Simulation summary

When BaZnO$_2$ (space group Cmcm) ((010)-plane biaxial strain: +1%) is calculated with GGA-PBEsol, the static dielectric constant is 20.4.

When NaAlGeO$_4$ (space group I$\bar{4}$) is calculated with r2SCAN meta-GGA, the ρ$_{calc}$ is 3.175 g/cm^3, the nearest-neighbor distance averaged over all atoms is 1.839 Å, the a-axis lattice constant is 5.050 Å, the c lattice constant is 7.652 Å and the avg. NN distance at the Al site (4 neighbors) is 1.748 Å.

We ran HSE06 hybrid DFT on Sc4Se3STe2 (space group C2) (+1% biaxial strain in the (010) plane) and found that its calculated E$_g$^dir is 1.841 eV, its energy difference ΔE with respect to the unstrained lattice is 2.028 meV/atom and its average in-plane normal stress (+ tensile, − compressive) is 1.210 GPa.

When Ag$_2$Ga$_2$STe$_3$ (space group C2) (at 1.5 GPa) is calculated with r2SCAN meta-GGA (remark: without LO-TO splitting), the highest Γ-point phonon frequency is 327 cm-1.

We ran GFN1-xTB (tight binding) on Cu2ZnCl4 (space group P-42m) and found that its Voigt–Reuss–Hill shear modulus is 8.24 GPa, its Young's modulus (Voigt–Reuss–Hill average) is 22.24 GPa, its elastic constant C$_{11}$ is 29.53 GPa, its elastic constant C$_{12}$ is 19.21 GPa and its elastic constant C$_{13}$ is 22.74 GPa.

When PtAu$_2$ (space group C2/m) is calculated with EAM (force field) (remark: without LO-TO splitting), the highest Γ-point phonon frequency is 140 cm-1.

When Ce$_3$GaN (space group Pm$\bar{3}$m) is calculated with MACE-MPA-0 (machine-learned potential), the volume is 22.5 Å³/atom.

When BeCdSeTe (space group Pmm2) (+1% uniaxial strain along [001]) is calculated with GGA-PBEsol (remark: doubtful), the one-third of the trace of the high-frequency dielectric tensor is 7.970 and the directionally averaged long-wavelength refractive index is 2.823.

We ran HSE06 hybrid DFT on Ru$_2$Pt (space group P$\bar{6}$m2) and found that its volume is 13.9 Å³/atom.

We ran PET-OMAD-S+D3(BJ) (machine-learned potential) on CdAs$_2$ (space group P4$_3$2$_1$2) and found that its volume is 26.0 Å³/atom.

When 4H-SnSe$_2$ is calculated with r2SCAN+rVV10+SOC, the calculated band gap E$_g$ is 0.67 eV. When SnSe2 (phase not stated) is measured, the band gap is 1.0 eV (single crystal, indirect).

When CsSr$_2$O$_6$I (space group R$\bar{3}$) is calculated with SevenNet-l3i5+D3(BJ) (machine-learned potential), the E$_f$ is -1.85 eV atom⁻¹.

When ZrTiZn (space group P4/nmm) is calculated with HSE06 hybrid DFT, the calculated band gap E$_g$ is 0.00 eV.

We ran HSE06 hybrid DFT on Sb$_2$TlO$_4$F (space group C2/m) and found that its calculated E$_g$^dir is 2.102 eV.

When Zr$_2$VC$_2$N (space group I4/mmm) is calculated with r2SCAN meta-GGA, the E$_f$ is -1.03 eV atom⁻¹.

We ran BLYP on ZrAgAl (space group P-6m2) (+0.75% uniaxial strain along [0001]) and found that its volume is 19.9 Å³/atom.